compound; space group; case; method; remark; result
a-InGaZnO4 (cooling rate 3 K/ps); -; "O atom (bonded to 1 In, 2 Ga and 1 Zn; 3.78 Å from the defect) at an O vacancy (charge +2; the missing O was bonded to 3 Ga; nearest metals Ga at 1.7 Å, Ga at 2.1 Å, Ga at 2.7 Å, Ga at 2.7 Å and In at 3.3 Å)"; r²SCAN; "not checked against measurements; a learned potential made the glass; includes a lasting rearrangement of the glass; without the cell's charged background, about 0.2 eV higher per unit of positive charge; with the core hole its sign may differ"; "O 1s XPS binding energy shift (initial-state approximation) referenced to the mean of all O sites in the defect-free film 0.21 eV; change in the atom's initial-state O 1s binding energy on introducing the defect -0.18 eV"
iPrCpH adsorbed on α-cristobalite SiO2(101) with 4.9 single silanols per nm²; -; associative (non-dissociative) adsorption at 0.61 nm⁻²; r²SCAN+rVV10; -; d_min(C_ads···H_surf), nonbonded 2.09 Å
carbon-depositing step CCHC(C)CHCCHC* → CHCCHC(C)CHC* + C* on the (10-11) face of ruthenium; -; -; harmonic transition-state theory on RPBE//rev-vdW-DF2; -; "log10(k1/s⁻¹), forward step, T = 200 °C 0.1; log10(k1/s⁻¹), forward step, T = 300 °C 2.4; log10(k1/s⁻¹), forward step, T = 400 °C 4.1; log10 kb (s⁻¹ per site, unit coverages) at 300 °C 0.5"
MoO2F2* + H* → MoO2F* + HF* on Mo(110) predosed to 10.7 H per nm²; -; surface cell area 1.12 nm²; r²SCAN+rVV10//rev-vdW-DF2; "the same calculation in rev-vdW-DF2 missed its lab check on clean surfaces' barriers; the barrier may be too high, as the path starts above the reactants' lowest state; only an estimate, as no saddle converged"; barrier height from the separately adsorbed reactants 2.00 eV
C54 TiSi2; -; diffusion of the B_Si-Va_Si complex, path: the lowest for long-range travel along one line; PBEsol; "a rival form or path lies close; not checked against measurements"; "minimum eigenvalue of ΔPij = Pij(saddle) − ⟨Pij(ground state)⟩, averaged over orientations, P being the elastic dipole tensor (positive for expansion) -3.0 eV; middle principal value of the elastic dipole difference between the transition state and the orientational average of the ground state, positive for expansion 0.0 eV; highest principal value of the activation elastic dipole tensor (saddle point minus orientation-averaged ground state, positive for expansion) 1.5 eV"
amorphous oxide of In and Zn in the atomic ratio 1:3; -; "Zn atom (bonded to 4 O; 3.15 Å from the defect) at an O vacancy (charge 0; the missing O was bonded to 1 In and 3 Zn; nearest metals Zn at 1.6 Å, Zn at 1.8 Å, In at 1.9 Å, Zn at 3.1 Å and Zn at 3.2 Å)"; r²SCAN; "such values missed their lab check; a learned potential made the glass; it may ionize in a larger cell"; "C_Q (e²qQ/h) of ⁶⁷Zn -18.8 MHz; electric field gradient asymmetry parameter 0.80"
HfO2 (amorphous, 6.7 surface OH per nm²); -; "N atom (in C8H25N4Sn; bonded to H, 2 C and Sn; donating an H bond to O) of reacted Sn(NMe2)4 (turned into C8H25N4Sn (with H from the slab, on Hf and O)), 0.84 nm⁻² coverage"; r²SCAN ΔSCF on r²SCAN+rVV10 geometries; "not checked against measurements; one small patch, and a learned potential made the glass; other products may be lower"; "N 1s core-level shift relative to N bonded to 2 C and Sn in gas-phase Sn(NMe2)4 1.06 eV; N 1s BE shift (initial-state only, vs. N bound to 2 C and Sn in TDMASn gas) 1.64 eV; final-state (screening) part of the N 1s shift (relative to N bonded to 2 C and Sn in gaseous Sn(NMe2)4) -0.58 eV"
gas-phase ion-pair formation e⁻ + BH2(OiPr) → BH(OiPr)⁺ + H⁻ + e⁻; -; -; ωB97M-V//ωB97X-D3(BJ); not checked against measurements; Eth (thermochemical, 0 K) 9.56 eV
hydrogenated amorphous silicon carbon nitride (SiCN:H) with 21 at.% H (model composition Si46N32C26H28); -; one Cl2 molecule, energetically preferred site in one glass model, centered 2.22 Å from the nearest atom of the unperturbed network, closest approach Cl–H at 2.02 Å; r²SCAN+rVV10; "not checked against measurements; the glass is a bond-switching model; for the intact gas, which may also react with the glass; the gas is partly an ion, which semilocal DFT favours"; "dissolution energy (referenced to the free gas, negative if favorable) -0.31 eV; ZPE term in the dissolution energy 0.03 eV"
transfer of one hydrogen atom from adsorbed Mo(OH) to the Mo/N-terminated β-Mo2N(001) surface to leave adsorbed MoO; -; -; rev-vdW-DF2; this method puts whole depositions too far uphill; ΔrE for separately adsorbed species -0.45 eV
β-Si3N4(0001) with 6.0 NH2 and 6.0 NH per nm²; -; "band of the antisymmetric N-H stretch of NH2 bonded to Mo (one mode per cell) at the reacting site after the step N-MoCl4* + NH3 → N-MoCl3(NH2)* + HCl (earlier: MoCl5 binds at N-H and loses Cl as HCl; one surface proton had also moved), 1.5 nm² cell"; r²SCAN+rVV10; the product may have lower forms; "average length of the stretching bonds 1.013 Å; longitudinal interatomic force constant (Cartesian IFC) of the bond 41.4 eV/Å²"
diamond cubic Si; Fd-3m; B_Si–Va_Si complex, charge -1, C3v symmetry, local vibrational mode: the only one, 2-fold degenerate; r²SCAN; the ground state's spin is unsure; ¹¹B→¹⁰B isotope shift of the harmonic frequency for the defect's B atom 26.5 cm^-1
tetragonal rutile SnO2; -; C_i migration, path: the lowest for long-range travel along one line, charge +4; r²SCAN; "a rival form or path lies close; not checked against measurements"; "migration volume (positive if pressure raises the barrier) -2.3 Å³; biaxial strain sensitivity of the activation energy for migration, (001) plane, tension positive 191 meV/%; minimum strain derivative of the migration barrier over orientations, uniaxial stress along [100] (tensile strain positive) 26 meV/%; max. dE_m/dε over orientations (uniaxial stress ∥ [100], tensile ε > 0) 50 meV/%"
otherwise H-covered 4H-SiC(000-1); -; "reaction CH3* → CH2* + H* (decomposition of an adsorbed fragment; the group's H moves to a surface C atom that is two bonds from its site) at two neighbouring top atoms (C-CH3 and bare C), 0.98 nm² surface cell"; r²SCAN+rVV10; -; "ΔE_ZPE of activation -0.17 eV; ZPE correction to the reaction energy -0.09 eV"
the reaction WCl* → W* + Cl* on W(110); -; -; rev-vdW-DF2; this method missed its lab check; activation barrier relative to the adsorbed reactant 0.47 eV
the gas-phase dissociative ionization e⁻ + SnH2(OMe) → SnH2⁺ (as loosely held pieces) + OCH3 + 2 e⁻; -; -; r²SCAN-D4//ωB97X-D3(BJ); not checked against measurements; Eth (thermochemical, 0 K) 10.01 eV
cation-deficient wurtzite AlN with 4.17% of cation sites vacant to compensate Zr on 12.5% of cation sites; -; zero stress, one Al40Zr6N48 special quasirandom structure (SQS); r²SCAN; -; c-axis longitudinal speed of sound under open-circuit conditions 9.28 km s⁻¹